* NbHfBa2O6 [Fm-3m]: r2SCAN+rVV10 B0 183 GPa